* Si0.5Ge0.5(100)-(2×1), with one Cl on each dimer atom, C atom (in C2H6Ga; bonded to 3 H and Ga; one of 2 alike) of reacted GaMe3 (split into C2H6ClGa (with Cl from the slab, on Cl) and CH3 (on Ge)), coverage 0.82 per nm²: PBEsol ΔSCF on r2SCAN+rVV10 geometries (remark: not checked against measurements; one random arrangement of the alloy; other products may be lower) shift in carbon 1s binding energy from that of carbon bonded to 3 H and Ga in trimethylgallium vapour -0.55 eV
* monoclinic HfO<sub>2</sub>(-111) hydroxylated to 2.3 bridged and 2.3 terminal OH groups/nm², C atom (in C12H30N4W; bonded to 3 H and C; 4.7 Å above the adsorbate-free surface's top heavy atom; one of 3 alike) of reacted W(NtBu)2(NMe2)2 (turned into C12H31N4OW (with OH from the slab, on Hf and O)), 0.57 nm⁻² coverage: PBEsol ΔSCF on r2SCAN+rVV10 geometries (remark: not checked against measurements; other products may be lower) core-level C 1s binding-energy shift (relative to C bonded to 3 H and C in gaseous W(NtBu)2(NMe2)2) 0.17 eV
* (101) face of alpha-cristobalite SiO<sub>2</sub> carrying 4.9 hydroxyls per square nanometre as single silanols, C atom (in C4H13N2O3Si; bonded to 3 H and N; one of 3 alike) of the adsorbed product of the step O-SiH(NMe2)2* + O3 → O-SiH(NMe2)(NMeCH2-OOOH)* (earlier: SiH(NMe2)3 binds at O-H and loses NMe2 as HNMe2), 0.61 nm⁻² coverage: PBEsol ΔSCF on r2SCAN+rVV10 geometries (remark: not checked against measurements; the product may have lower forms) C 1s XPS chemical shift vs. gas-phase SiH[N(CH3)2]3 (C bonded to 3 H and N) 0.23 eV
* (2×2)-O_hcp/Ru(0001) at θ_O = 0.25, C atom (in C4H11NSi; bonded to 3 H and C; 1.7 Å above the adsorbate-free surface's top heavy atom) of reacted SiH3(NEt2) (split into C4H11NSi (on O and Ru) and 2 × H (on Ru)), 0.99 nm⁻² coverage: RPBE ΔSCF on r2SCAN+rVV10 geometries (remark: not checked against measurements; other products may be lower) core-level C 1s binding-energy shift (relative to C bonded to 3 H and C in gaseous SiH3(NEt2), after adding the adsorbate-free surface's work function) -0.94 eV
* clean Cu(111), C atom (in C3NiO3; bonded to O and Ni; one of 3 alike) of the adsorbed product of the step Ni(CO)4 → Ni(CO)3* + CO*, 1.14 nm⁻² coverage: r2SCAN ΔSCF on r2SCAN+rVV10 geometries (remark: not checked against measurements; the product may have lower forms) C 1s BE shift (adsorbate-free surface WF added, ref. C bound to O and Ni in Ni(CO)<sub>4</sub> gas) -3.06 eV, initial-state part of the C 1s shift (relative to C bonded to O and Ni in gaseous Ni(CO)4, after adding the adsorbate-free surface's work function) -0.06 eV, final-state (screening) part of the C 1s shift (relative to C bonded to O and Ni in gaseous Ni(CO)4, after adding the adsorbate-free surface's work function) -3.00 eV
* hydroxylated (010) face of beta-Ga<sub>2</sub>O<sub>3</sub> bearing 5.8 terminal and 5.8 bridging OH groups per square nanometer, C atom (in C2F3O2; bonded to 3 F and C) of the adsorbed product of the step OH* + CF3COOH → O2CCF3* + H2O, 0.73 nm⁻² coverage: PBEsol ΔSCF on r2SCAN+rVV10 geometries (remark: not checked against measurements; the product may have lower forms) ΔE<sub>B</sub>(C 1s) relative to C coordinated by 3 F and one C in CF<sub>3</sub>COOH gas -1.46 eV
* (0001)-oriented α-Al<sub>2</sub>O<sub>3</sub> with its surface hydroxylated to 15.3 bridging OH per nm², C atom (in a molecule with no bond to the surface; bonded to 2 H, C and Ru; one of 2 alike) of intact adsorbed tricarbonyl(2,3-dimethylbutadiene)ruthenium, 0.73 nm⁻² coverage: HSE06 ΔSCF on r2SCAN+rVV10 geometries (remark: not checked against measurements) core-level C 1s binding-energy shift (relative to C bonded to 2 H, C and Ru in gaseous Ru(dmbd)(CO)3) -1.29 eV
* β-Si3N4(0001) with 6.0 OH and 6.0 NH per nm², C atom (in C11H24N3Zr; bonded to H, 2 C and Zr; one of 5 alike) of reacted ZrCp(NMe2)3 (turned into C11H24N3Zr (with H from the slab, on O)), coverage 0.67 per nm²: PBEsol ΔSCF on r2SCAN+rVV10 geometries (remark: not checked against measurements; the surface is metastable, as it has a lower form; other products may be lower) C 1s core-level shift (CLS) vs. C bonded to H, 2 C and Zr in gas-phase ZrCp(NMe2)3 -0.05 eV
* bare TiN(100), C atom (in C4H10O3P; bonded to 2 H, C and P) of reacted BuPO3H2 (split into C4H10O3P (on Ti) and H (on Ti)), coverage 0.56 per nm²: r2SCAN ΔSCF on r2SCAN+rVV10 geometries (remark: not checked against measurements; other products may be lower; the hole is probably overscreened in this small cell; a charge-transfer final state, so the main line may lie higher) core-level C 1s binding-energy shift (relative to C bonded to 2 H, C and P in gaseous BuPO3H2, after adding the adsorbate-free surface's work function) -2.16 eV, final-state (screening) part of the C 1s shift (relative to C bonded to 2 H, C and P in gaseous BuPO3H2, after adding the adsorbate-free surface's work function) -1.30 eV
* bare MgO (100) substrate, C atom (in C4F5; bonded to C and F, and to O of the surface) of reacted hexafluorobutadiene (split into C4F5 (on Mg and O) and F (on Mg)), 0.71 nm⁻² coverage: HSE06 ΔSCF on r2SCAN+rVV10 geometries (remark: not checked against measurements; other products may be lower) ΔE<sub>B</sub>(C 1s) relative to C coordinated by 2 F and one C in C<sub>4</sub>F<sub>6</sub> gas -2.91 eV
* bare GaN (10-10) substrate, C atom (in C8H13Pt; bonded to H and 2 C; one of 2 alike) of reacted Pt(MeCp)Me3 (split into C8H13Pt (on Ga and N) and CH3 (on Ga)), 1.01 nm⁻² coverage: r2SCAN ΔSCF on r2SCAN+rVV10 geometries (remark: not checked against measurements; other products may be lower) core-level C 1s binding-energy shift (relative to C bonded to H, 2 C and Pt in gaseous Pt(MeCp)Me3, a mean over 4 such atoms) -0.35 eV, initial-state part of the C 1s shift (relative to C bonded to H, 2 C and Pt in gaseous Pt(MeCp)Me3, a mean over 4 such atoms) 1.09 eV, final-state (screening) part of the C 1s shift (relative to C bonded to H, 2 C and Pt in gaseous Pt(MeCp)Me3, a mean over 4 such atoms) -1.44 eV
* clean Al(111), C atom (in C2H6Ga; bonded to 3 H and Ga; one of 2 alike) of the adsorbed product of the step GaMe3 → GaMe2* + Me*, 0.91 nm⁻² coverage: r2SCAN ΔSCF on r2SCAN+rVV10 geometries (remark: not checked against measurements; the product may have lower forms) ΔBE(C 1s) vs. C bonded to 3 H and Ga in GaMe3(g) (adsorbate-free surface work function added) -2.07 eV, initial-state part of the C 1s shift (relative to C bonded to 3 H and Ga in gaseous GaMe3, after adding the adsorbate-free surface's work function) 0.36 eV, final-state (screening) part of the C 1s shift (relative to C bonded to 3 H and Ga in gaseous GaMe3, after adding the adsorbate-free surface's work function) -2.43 eV